Simulation summary

| Compound | System | Functional | ⟨nHB⟩ donated to outer-shell waters | avg. no. of H-bonds accepted from outer H₂O |
|---|---|---|---|---|
| aqueous species C2H4O2 | singlet, protonated at carboxyl O; ligand, in any protonation state: acetate | B3LYP-D4/C-PCM with 12 explicit outer waters | 1 | 2.3 |
| CH3O3S monoanion in an aqueous medium | singlet; ligand, in any protonation state: methanesulfonate | B3LYP-D4/C-PCM with 12 explicit outer waters | 0.0 | 5.7 |
| NH2O monoanion in an aqueous medium | singlet; ligand, in any protonation state: hydroxylamine | B3LYP-D4/C-PCM with 12 explicit outer waters | 0.0 | 4.7 |
| aqueous species C3H10N2 | singlet; ligand, in any protonation state: 1,3-diaminopropane | B3LYP-D4/C-PCM with 12 explicit outer waters | 0.3 | 2 |
| HSO4 monoanion in an aqueous medium | singlet, protonated at sulfuryl O; ligand, in any protonation state: sulfate | B3LYP-D4/C-PCM with 12 explicit outer waters | 1 | 6 |
| aqueous C6H20N4²⁺ | singlet, protonated at amine N ×2; ligand, in any protonation state: triethylenetetramine | B3LYP-D4/C-PCM with 12 explicit outer waters | 2.7 | 1 |
| aqueous species C7H6O3 | singlet, protonated at carboxyl O and phenolic O; ligand, in any protonation state: salicylate | B3LYP-D4/C-PCM with 12 explicit outer waters | 1 | 3.3 |
| C2H6NO2⁺ in water | singlet, protonated at O on N, amide N and carbonyl O; ligand, in any protonation state: acetohydroxamate | B3LYP-D4/C-PCM with 12 explicit outer waters | 3 | 1.3 |